[HISS] NbCrPt6 (space group P-6m2): calculated band gap = 0.0 eV
[hybrid DFT (HSE06)] monoclinic diindium pentatelluride (space group C2/m): calculated band gap = 0.0 eV
[hybrid DFT (HSE06)] monoclinic Ta2RhNi8 (space group C2/m): calculated band gap = 0.0 eV
[WC] cubic FeCo2Pb (space group Fm-3m), on the lattice of FeCo2Ga: calculated band gap = 0.0 eV
[DFT-PBEsol] triclinic ordered Mg0.8Zn0.2S0.2Se0.8 (space group P1), -3% uniaxial strain along [001], other dimensions held: calculated band gap = 2.4 eV
[HSEsol] A15 Cr3Ru: calculated band gap = 0.0 eV [experimental value: band gap 0 eV (Cr3Si type, a metal, no gap)]
[HSE06+D3(BJ)] Sc2Bi2Sb2Te9 (space group Cm), at 4 GPa: calculated band gap = 0.7 eV
[hybrid DFT (HSE06)] LaRh2Si2 (space group I4/mmm): calculated band gap = 0.0 eV
[MVS] HfZr3STe7 (space group P3m1), -0.8% biaxial strain in the (0001) plane: calculated band gap = 0.0 eV
[r2SCAN+SOC] trigonal Ir7RhNi2 (space group P3m1), -3% uniaxial strain along [0001]: calculated band gap = 0.0 eV
[hybrid DFT (HSE06)] rhombohedral SnPb3O6 (space group R3): calculated band gap = 2.8 eV
[LDA (VWN)] tetragonal LaSiBi2 (space group P4/mmm): calculated band gap = 0.0 eV